Calculated properties

Within LDA, NbWTa [Amm2] (remark: doubtful: it includes the strain energy of another functional's geometry) is found to have an E_form of 0.0 eV/atom.
Within PBEsol, Sn8STe7 [Pmmm] is found to have a density ρ of 6.463 g/cm3, an avg. NN distance rNN of 3.061 Å, an a-axis length of 4.387 Å, a cell length b of 8.810 Å, a unit-cell parameter c of 12.46 Å and a mean bond length between the Sn site and its 6 nearest neighbours of 3.112 Å.
NbS2 [P-3m1] (at 8 GPa) was studied in PBEsol (remark: doubtful: it includes the strain energy of another functional's geometry), where its H − H(2H, trigonal prismatic) equals -1.81 meV/atom.
Within LDA, CaTiO2Se [P4/mmm] is found to have an average volume per atom of 15 Å³/atom.
Within Tersoff (force field), ordered Si0.5Ge0.5 [P3m1] is found to have an elastic modulus C44 of 51.35 GPa.
ordered Sc0.5Ga0.5N [P3m1] (in the unit cell of InGaN2) was studied in MACE-MPA-0 (machine-learned potential), where its bulk modulus K equals 87 GPa.
ZrHfTa2Si2 [Amm2] (at 6 GPa) was studied in PBE, where its electronic density of states near the Fermi level (within about 0.2 eV) equals 0.748 states/eV per atom.
Within vdW-DF-C09, YKSi2O6 [P4/mmm] (at 4 GPa) is found to have a calculated bandgap of 3.7 eV.
Pb2CGe [Cm] was studied in r2SCAN, where its E_form equals 0.9 eV/atom.
SnMgSc2O6 [P-6m2] was studied in PBEsol0, where its calculated direct gap Eg,dir equals 3.158 eV.
TiNbO4 [Cmmm] was studied in LDA (remark: doubtful: it includes the strain energy of another functional's geometry), where its E_form equals -3.2 eV/atom.
BaSe [Fm-3m] (in the unit cell of BaS) was studied in PBE+SOC, where its longitudinal acoustic velocity (polycrystalline average) equals 4.144 km s⁻¹, its polycrystalline transverse sound velocity equals 2.208 km s⁻¹ and its ΘD (elastic) equals 227.8 K.
WTiCN [R3m] (at 6 GPa) was studied in WC, where its electronic density of states near the Fermi level (within about 0.2 eV) equals 0.332 states/eV per atom and its average Fermi velocity equals 6.346 10⁵ m/s.
wurtzite SiC (initial structure: wurtzite) was studied in PBE (remark: doubtful: it includes the strain energy of another functional's geometry), where its relative total energy (R3m phase taken as zero) equals -640.5 meV/atom.
Within PET-MAD-S 1.6 (machine-learned potential), PtRh [R-3m] is found to have an average volume per atom of 15 Å³/atom.
Within SevenNet-l3i5 (machine-learned potential), Hg4MgSeTe4 [I-4] is found to have a bulk modulus K of 36 GPa.